Simulation summary

Q: What does rev-vdW-DF2 give for F* on Ru(0001) with 7.9 pre-adsorbed O* per nm² (1.02 nm² of surface per periodic cell)?
A: The adsorbate net charge from Bader charge analysis is -0.58 e, the work function change upon adsorption, ΔΦ is 0.39 eV and the highest harmonic wavenumber of the adsorbate is 505 cm-1.

Task: estimate the LC-ωPBE-D3(BJ)/SMD//B3LYP-D4 result for the aqueous cleavage of the Zn-O bond of Zn(OH)(H2O)2-OGa(OH)2(H2O) (a cluster model of an oxide of In, Ga, Zn or Sn, such as IGZO or ITO) by acid hydrolysis with H3O⁺ (3 further explicit waters, etchant at 1 mol/L, hydrolysis) (remark: this method missed its lab check; the change with temperature is unreliable; the metal has fewer neighbors than in many solids, so may react far more easily than its film; the metal may hold too few waters; ωB97M-V's barriers on metals are below measured ones; forms with a further bridge, which can be much lower, were left out).
Answer: lg(k/s⁻¹) per bond from Eyring theory at 80 °C and c(etchant) = 1 mol/L 10.3 and lg(k/s⁻¹) per bond from Eyring theory at 160 °C and c(etchant) = 1 mol/L 10.7

Task: estimate the PBEsol result for the Hf atom adsorbed on the Al-terminated (001) surface of D0_22 Al3Hf (most stable rearrangement of the surface atoms found with 1×1 periodicity) (remark: not checked against measurements; its lowest form is Hf on Al's site plus Al adatom).
Answer: effective formation energy at 300 °C relative to the stoichiometric bulk crystal 1.04 eV

Q: What does r2SCAN+rVV10 give for a Co atom (bonded to 5 C and Co, and to 2 Al and Ru of the surface) of intact adsorbed dicobalt hexacarbonyl tert-butylacetylene on bare, unpassivated (110) RuAl (1.00 nm⁻² coverage) (remark: at best metastable, as a reacted form is lower)?
A: The shortest Co–C bond length is 1.93 Å, the maximum Co–C bond length is 2.07 Å, the Co–Co bond length is 2.50 Å, the smallest r(Co–Al) to a substrate atom is 2.57 Å, the longest Co–Al bond length to the surface is 2.59 Å and the adsorbate–substrate bond distance d(Co–Ru) is 2.63 Å.

Q: What does RPBE//rev-vdW-DF2 give for the reaction Ir(acac)3(g) + 9/8 AlH3(N(CH3)3)(g) → Ir(s) + 9/8 AlH2(acac)(g) + 15/4 CH3CHO(g) + 33/16 C2H4(g) + 9/8 HCN(g) (acac: acetylacetonate) (remark: this method missed its lab check, putting depositions too far uphill)?
A: The reaction energy without zero-point or thermal corrections is 0.56 eV, the ΔG at 200 °C with each gas at 1 bar is -4.98 eV, the ΔG at 300 °C with each gas at 1 bar is -6.02 eV and the ΔG at 400 °C with each gas at 1 bar is -7.06 eV.

Task: estimate the r2SCAN+rVV10 result for Pca2₁ Hf0.5Zr0.5O2 with 6.25% Gd on cation sites, compensated by vacancies on 1.56% of O sites ((001)-oriented film at -3% biaxial strain, single Hf15Zr15Gd2O63 special quasirandom structure).
Answer: volume per cation site 32.61 Å3, mean anion polar displacement (fluorite reference) 0.295 Å and half the trace of the in-plane stress tensor (tensile positive) -14.7 GPa

Task: estimate the RPBE//rev-vdW-DF2 result for the reaction SiCl* + H* → HCl* + Si* on Si-terminated NiSi2(111) (remark: not checked against measurements).
Answer: reaction energy E_rxn, non-interacting separate adsorbates 0.69 eV

Task: estimate the LAK on r2SCAN geometries result for an H atom (of a hydroxyl; nearest O at 0.976 and 1.95 Å; its O has Ga at 1.89 Å (which has 4 O), Zn at 2.05 Å (3 O), Zn at 2.26 Å (5 O)) at interstitial H (charge -1; as a hydroxyl; nearest metals Zn at 2.4 Å, Zn at 2.5 Å, Ga at 2.5 Å, Ga at 2.8 Å and In at 3.2 Å) in a-InGaZnO (In:Ga:Zn = 1:1:4) (remark: such values missed their lab check, which had only other elements; a learned potential made the glass; it may ionize in a larger cell; metals trap two of the electrons, and in HSE06 such forms are almost never as stable as charge +1; includes a lasting rearrangement of the glass).
Answer: ²H quadrupolar coupling constant (C_Q) 0.264 MHz and EFG asymmetry parameter η 0.01